{"formula": "CoPt9Ni2", "sg": "P4/mmm", "case": "Zn substituting for Ni, 1 in 8", "xc": "r2SCAN", "energy of substitution [eV]": -1.2}
{"formula": "KLiO₂Zn", "sg": "C2/m, No. 12", "case": "Al_Zn center, 1 in 6", "xc": "r2SCAN+rVV10", "energy of substitution [eV]": -1.9}
{"formula": "Hf2ZrNi2Si3", "sg": "C2/m", "case": "Ag substituting for Ni (site 1 of 2), 1 in 12", "xc": "MACE-MPA-0 (machine-learned potential)", "energy of substitution [eV]": 1.9}
{"formula": "Ca4PdAg", "sg": "P4/mcc", "case": "Ni substituting for Pd, 1 in 4", "xc": "AM05", "remark": "doubtful: it includes the strain energy of another functional's geometry", "energy of substitution [eV]": 1.6}
{"formula": "Ba₂GaTe₄", "sg": "P2₁/m, No. 11", "case": "Bi_Te center (site 2 of 3), 1 in 16", "xc": "r2SCAN+SOC", "remark": "doubtful: it includes the strain energy of another functional's geometry", "energy of substitution [eV]": 2.0}
{"formula": "BeCdS₄Zn₂", "sg": "Cm, No. 8", "case": "P_S center (site 1 of 8), 1 in 16", "xc": "r2SCAN", "energy of substitution [eV]": 2.4}
{"formula": "As2S5", "sg": "C2/c", "case": "I substituting for S (site 2 of 3), 1 in 20", "xc": "LDA", "remark": "doubtful: it includes the strain energy of another functional's geometry", "energy of substitution [eV]": 0.2}
{"formula": "barium silicide (BaSi₂)", "sg": "P4₃32, No. 212", "case": "Y_Ba center, 1 in 8", "xc": "optB88-vdW", "remark": "doubtful: it includes the strain energy of another functional's geometry", "energy of substitution [eV]": 0.6}
{"formula": "Cu₄MgTi", "sg": "F4̄3m, No. 216", "case": "Hf_Ti center, 1 in 4", "xc": "HSE06", "remark": "doubtful: it includes the strain energy of another functional's geometry", "energy of substitution [eV]": -0.6}
{"formula": "double perovskite Ba₂O₆SbY", "sg": "Fm3̄m, No. 225", "case": "Mo_Sb center, 1 in 4", "xc": "PBEsol", "energy of substitution [eV]": -1.1}
{"formula": "stannite CZGS", "sg": "I4̄2m, No. 121", "case": "Sn_S center, 1 in 16", "xc": "HSE06", "remark": "doubtful: it includes the strain energy of another functional's geometry", "energy of substitution [eV]": 3.1}
{"formula": "Cr23C6", "sg": "Fm-3m", "case": "B substituting for C, 1 in 6", "xc": "PBEsol", "energy of substitution [eV]": -0.1}
{"formula": "spinel titanium(IV) sulfide", "case": "Ir_Ti center, 1 in 16", "xc": "PET-OMat-S+D3(BJ) (machine-learned potential)", "energy of substitution [eV]": 3.0}
{"formula": "PtSnY", "sg": "P31m, No. 157", "case": "Ta_Y center, 1 in 9", "xc": "MS-B86bl", "remark": "doubtful: it includes the strain energy of another functional's geometry", "energy of substitution [eV]": 2.7}
{"formula": "barium triselenide (BaSe₃)", "sg": "Pc, No. 7", "case": "Bi_Se center (site 3 of 3), 1 in 24", "xc": "LDA", "remark": "doubtful: it includes the strain energy of another functional's geometry", "energy of substitution [eV]": 0.7}
{"formula": "Hg2GeSiP4", "sg": "I-4", "case": "Te substituting for P, 1 in 20", "xc": "r2SCAN", "remark": "doubtful", "energy of substitution [eV]": 1.2}